DFT results

Task: estimate the optB88-vdW result for Rh$_2$AgZn$_3$ in No. 65.
Answer: electronic density of states near the Fermi level (within about 0.2 eV) 0.164 states/eV per atom

Q: What does HSEsol give for ZnTi5 in P-6m2?
A: The electronic density of states near the Fermi level (within about 0.2 eV) is 0.489 states/eV per atom.

Task: estimate the HSE06 result for Ta$_2$HfW$_3$ in No. 65 (in the unit cell of Ta$_2$NbW$_3$).
Answer: computed band gap E$_g$ 0.0 eV

Q: What does PBEsol give for ZrTiCl6 in Fm-3m (remark: not the ground state)?
A: The electronic density of states near the Fermi level (within about 0.4 eV) is 0.511 states/eV per atom, the spin polarization ratio near the Fermi energy is 44.09 %, the G$_H$ is 25.53 GPa, the Young's modulus (Voigt–Reuss–Hill average) is 63.35 GPa, the stiffness matrix element C11 is 112.9 GPa and the stiffness matrix element C12 is 4.66 GPa.